First-principles data

According to GGA-PBE, ordered Sc0.5In0.5N [C2/m] (remark: doubtful) has an average electron effective mass of 0.18 m_e.
According to GLLB-SC, BST 50/50 [P4/mmm] (applied [110]–[001] shear of +4.5%) (remark: doubtful: the result may have an error that comes from the set-up or the analysis) has an average electron effective mass of 0.77 m_e.
At the GGA-PBE level, rock-salt MgS [Fm-3m] (+3.6% shear strain between [001] and [110]) (remark: doubtful) shows an average electron effective mass of 0.35 m_e.
According to GGA-PBE, Al2BN3 [P6_3mc] has an average electron effective mass of 0.50 m_e.
At the GGA-PBE level, La2SbF2Cl [P4mm] (remark: doubtful: the gap is so narrow that the bands may be inverted) shows an average electron effective mass of 0.16 m_e.
At the GFN1-xTB (tight binding) level, willemite-II Si3N4 [I-43d] shows an average electron effective mass of 0.76 m_e. Measurements on Si3N4 (amorphous) find an electron mass of 0.5 m_e (film, approximate value).
At the r2SCAN+rVV10 level, Al5InGa2Sb2As6 [Pm] (ε_[010] = -1%, uniaxial) (remark: doubtful) shows an average electron effective mass of 0.11 m_e.
At the GGA-PBE level, PbSrHf2O6 [Fm-3m] shows an average electron effective mass of 0.37 m_e.
At the GGA-PBE level, cubic KSF [Fm-3m] (ε_[001] = -1.6%, uniaxial) shows an average electron effective mass of 0.57 m_e.
According to GGA-PBEsol, ordered Hf0.25Zr0.75O2 [R-3m] has an average electron effective mass of 0.82 m_e.
At the LDA level, InGaS2 [P63mc] (+3% biaxial strain in the (0001) plane, other dimensions held) shows an average electron effective mass of 0.13 m_e.
At the GGA-PBE level, rocksalt sodium iodide (ε_[111] = -1.5%, uniaxial) shows an average electron effective mass of 0.26 m_e.